formula & case & functional & remark & result \\
\hline
2H-MoS2 (P63/mmc) with a substitutional I_S density of 7.7×10²⁰ cm⁻³ (2.08% of the S sublattice) & bulk layered crystal, periodic array of neutral dopants, at the undoped r2SCAN+rVV10 lattice, no spin-orbit coupling & HSE06 on r2SCAN+rVV10 geometries & not checked against measurements; its carriers are neither clearly free nor bound & theoretical average energy above E_v of the dopant-induced gap band in the majority-spin channel 1.25 eV; theoretical lower edge of the majority-spin in-gap impurity band relative to the VBM 1.00 eV; theoretical majority-spin in-gap impurity band maximum above the valence band edge 1.32 eV; filling fraction of the dopant-induced majority-spin band in the gap 50 %; proportion of the impurity-induced majority-spin gap states residing on iodine 10 %; contribution of the atoms neighboring I to the majority-spin in-gap impurity band 56 % \\
heavily Sn-doped InAlP2 (P-4m2) with 6.25% substitution on the In sublattice (6.8×10²⁰ cm⁻³) & ordered alloy, periodic array of neutral dopants, at the undoped r2SCAN lattice, no spin-orbit coupling & HSE06 on r2SCAN geometries & not checked against measurements; its carriers are neither clearly free nor bound & theoretical average energy above E_v of the dopant-induced gap band in the majority-spin channel 2.15 eV; theoretical lower edge of the majority-spin in-gap impurity band relative to the VBM 1.93 eV; theoretical majority-spin in-gap impurity band maximum above the valence band edge 2.23 eV; filling fraction of the dopant-induced majority-spin band in the gap 100 %; proportion of the impurity-induced majority-spin gap states residing on tin 30 %; contribution of the atoms neighboring Sn to the majority-spin in-gap impurity band 40 % \\
2H-WS2 (P63/mmc) with a substitutional Mn_W density of 7.7×10²⁰ cm⁻³ (4.17% of the W sublattice) & bulk layered crystal, periodic array of neutral dopants, at the undoped r2SCAN+rVV10 lattice, site symmetry mm2, no spin-orbit coupling & LAK on r2SCAN+rVV10 geometries & not checked against measurements; another form is close in energy, and other methods may prefer it; the valence band edge is ill-defined & theoretical average energy above E_v of the dopant-induced gap band in the majority-spin channel 0.69 eV; theoretical lower edge of the majority-spin in-gap impurity band relative to the VBM 0.52 eV; theoretical majority-spin in-gap impurity band maximum above the valence band edge 0.91 eV; filling fraction of the dopant-induced majority-spin band in the gap 0.0 %; proportion of the impurity-induced majority-spin gap states residing on manganese 34 %; contribution of the atoms neighboring Mn to the majority-spin in-gap impurity band 26 % \\
P63mc 4H-SiC with 0.781% substitution of C by Al (3.8×10²⁰ cm⁻³) & periodic array of neutral dopants, site beside 4 Si (quasi-cubic), at the undoped r2SCAN lattice, site symmetry 3m, no spin-orbit coupling & TASK on r2SCAN geometries & not checked against measurements; another form is close in energy, and other methods may prefer it & theoretical average energy above E_v of the dopant-induced gap band in the majority-spin channel 0.97 eV; theoretical lower edge of the majority-spin in-gap impurity band relative to the VBM 0.74 eV; theoretical majority-spin in-gap impurity band maximum above the valence band edge 1.17 eV; filling fraction of the dopant-induced majority-spin band in the gap 100 %; proportion of the impurity-induced majority-spin gap states residing on aluminum 20 %; contribution of the atoms neighboring Al to the majority-spin in-gap impurity band 29 % \\
Mn-substituted SiGe (F-43m, 3.12% Mn occupancy on the Si site, 7.3×10²⁰ cm⁻³) & ordered alloy, periodic array of neutral dopants, at the undoped r2SCAN lattice, no spin-orbit coupling & HSE06 on r2SCAN geometries & not checked against measurements; the valence band edge is ill-defined & theoretical average energy above E_v of the dopant-induced gap band in the majority-spin channel 0.49 eV; theoretical lower edge of the majority-spin in-gap impurity band relative to the VBM 0.26 eV; theoretical majority-spin in-gap impurity band maximum above the valence band edge 0.70 eV; filling fraction of the dopant-induced majority-spin band in the gap 0.0 %; proportion of the impurity-induced majority-spin gap states residing on manganese 15 %; contribution of the atoms neighboring Mn to the majority-spin in-gap impurity band 32 % \\
Sn-substituted AlSb (F-43m, 3.12% Sn occupancy on the Al site, 5.4×10²⁰ cm⁻³) & periodic array of neutral dopants, at the undoped r2SCAN+rVV10 lattice, no spin-orbit coupling & LAK on r2SCAN geometries & not checked against measurements; its carriers are neither clearly free nor bound & theoretical average energy above E_v of the dopant-induced gap band in the majority-spin channel 1.46 eV; theoretical lower edge of the majority-spin in-gap impurity band relative to the VBM 1.10 eV; theoretical majority-spin in-gap impurity band maximum above the valence band edge 1.58 eV; filling fraction of the dopant-induced majority-spin band in the gap 88 %; proportion of the impurity-induced majority-spin gap states residing on tin 21 %; contribution of the atoms neighboring Sn to the majority-spin in-gap impurity band 49 % \\
AlAs (F-43m) with O on 1.56% of the As sites (3.4×10²⁰ cm⁻³) & periodic array of neutral dopants, at the undoped r2SCAN lattice, site symmetry 3m, no spin-orbit coupling & TASK on r2SCAN geometries & not checked against measurements & theoretical average energy above E_v of the dopant-induced gap band in the majority-spin channel 1.10 eV; theoretical lower edge of the majority-spin in-gap impurity band relative to the VBM 0.96 eV; theoretical majority-spin in-gap impurity band maximum above the valence band edge 1.14 eV; filling fraction of the dopant-induced majority-spin band in the gap 100 %; proportion of the impurity-induced majority-spin gap states residing on oxygen 12 %; contribution of the atoms neighboring O to the majority-spin in-gap impurity band 37 % \\
vanadium-doped R3m InGaZnO4 with a dopant concentration of 1.4×10²¹ cm⁻³ (11.1% of the indium sites) & crystal with Ga and Zn in separate layers, periodic array of neutral dopants, at the undoped r2SCAN lattice, site symmetry m, no spin-orbit coupling & HSE06 on r2SCAN geometries & not checked against measurements; another form is close in energy, and other methods may prefer it; the relaxation didn't fully converge & theoretical average energy above E_v of the dopant-induced gap band in the majority-spin channel 1.05 eV; theoretical lower edge of the majority-spin in-gap impurity band relative to the VBM 0.96 eV; theoretical majority-spin in-gap impurity band maximum above the valence band edge 1.13 eV; filling fraction of the dopant-induced majority-spin band in the gap 100 %; proportion of the impurity-induced majority-spin gap states residing on vanadium 81 %; contribution of the atoms neighboring V to the majority-spin in-gap impurity band 10 % \\
C-substituted GaP (F-43m, 3.12% C occupancy on the Ga site, 7.7×10²⁰ cm⁻³) & periodic array of neutral dopants, at the undoped r2SCAN lattice, no spin-orbit coupling & LAK on r2SCAN geometries & not checked against measurements & theoretical average energy above E_v of the dopant-induced gap band in the majority-spin channel 1.61 eV; theoretical lower edge of the majority-spin in-gap impurity band relative to the VBM 1.21 eV; theoretical majority-spin in-gap impurity band maximum above the valence band edge 1.73 eV; filling fraction of the dopant-induced majority-spin band in the gap 73 %; proportion of the impurity-induced majority-spin gap states residing on carbon 19 %; contribution of the atoms neighboring C to the majority-spin in-gap impurity band 35 % \\
cubic diamond (Fd-3m) with 0.781% substitution of C by Al (dopant density 1.4×10²¹ cm⁻³) & periodic array of neutral dopants, at the undoped r2SCAN lattice, no spin-orbit coupling & LAK on r2SCAN geometries & not checked against measurements; its carriers are neither clearly free nor bound; the valence band edge is ill-defined & theoretical average energy above E_v of the dopant-induced gap band in the majority-spin channel 0.13 eV; theoretical lower edge of the majority-spin in-gap impurity band relative to the VBM -0.04 eV; theoretical majority-spin in-gap impurity band maximum above the valence band edge 0.40 eV; filling fraction of the dopant-induced majority-spin band in the gap 96 %; proportion of the impurity-induced majority-spin gap states residing on aluminum 12 %; contribution of the atoms neighboring Al to the majority-spin in-gap impurity band 29 % \\
cubic BN (F-43m) with Cd on 3.12% of the B sites (2.7×10²¹ cm⁻³) & periodic array of neutral dopants, at the undoped r2SCAN lattice, no spin-orbit coupling & HSE06 on r2SCAN geometries & not checked against measurements; the valence band edge is ill-defined & theoretical average energy above E_v of the dopant-induced gap band in the majority-spin channel 0.32 eV; theoretical lower edge of the majority-spin in-gap impurity band relative to the VBM 0.21 eV; theoretical majority-spin in-gap impurity band maximum above the valence band edge 0.51 eV; filling fraction of the dopant-induced majority-spin band in the gap 100 %; proportion of the impurity-induced majority-spin gap states residing on cadmium 18 %; contribution of the atoms neighboring Cd to the majority-spin in-gap impurity band 39 % \\
3C-SiC crystal (F-43m) with 3.0×10²¹ oxygen atoms per cubic centimeter incorporated on 6.25% of its silicon sites & periodic array of neutral dopants, at the undoped r2SCAN lattice, site symmetry mm2, no spin-orbit coupling & HSE06 on r2SCAN geometries & not checked against measurements & theoretical average energy above E_v of the dopant-induced gap band in the majority-spin channel 0.46 eV; theoretical lower edge of the majority-spin in-gap impurity band relative to the VBM 0.31 eV; theoretical majority-spin in-gap impurity band maximum above the valence band edge 0.61 eV; filling fraction of the dopant-induced majority-spin band in the gap 100 %; proportion of the impurity-induced majority-spin gap states residing on oxygen 18 %; contribution of the atoms neighboring O to the majority-spin in-gap impurity band 45 % \\